DFT results

formula & symmetry & system & functional & remark & result \\
\hline
TaMoS4 & No. 187 & As_{S} center (next to 3 Mo), site fraction 1/36 & r²SCAN & doubtful & DOS within ~0.4 eV of EF 0.381 states/eV per atom \\
CuSn5O6 & No. 99 & N_{O} center (site 1 of 3), x_N = 8.33% & LDA & - & DOS within ~0.4 eV of EF 0.184 states/eV per atom \\
Ti2Ta2C3 & No. 160 & V_{C}^0 center (site 2 of 3), 28 atoms/cell & GGA-PBEsol & doubtful: the average over energy may be far from the value at the Fermi level itself, and can even change the other way & DOS within ~0.4 eV of EF 0.577 states/eV per atom \\
WSiC2 & P3m1 & Sc substituting for W (site 1 of 3), 8.33% Sc & r2SCAN+D3(BJ)-ATM & - & DOS within ~0.4 eV of EF 0.306 states/eV per atom \\
RuFeCl6 & No. 162 & H_{i}^0 center, 24 atoms/cell & rev-vdW-DF2 & - & DOS within ~0.4 eV of EF 0.755 states/eV per atom; near-EF spin polarization -6.27 %; cell spin magnetic moment 12.99 Bohr magnetons; largest local spin magnetic moment μ_spin 3.550 Bohr magnetons \\
TiTaCN & No. 160 & V_{Ta}^0 center, 28 atoms/cell & rev-vdW-DF2 & - & DOS within ~0.4 eV of EF 0.277 states/eV per atom \\
Ni4AuCuSn2 & No. 166 & - & r2SCAN+rVV10 & - & DOS within ~0.4 eV of EF 0.508 states/eV per atom \\
NbCo3 & P63/mmc & Ti substituting for Nb, 1 in 6 & GGA-PBE & doubtful: the average over energy may be far from the value at the Fermi level itself, and can even change the other way & DOS within ~0.4 eV of EF 1.077 states/eV per atom \\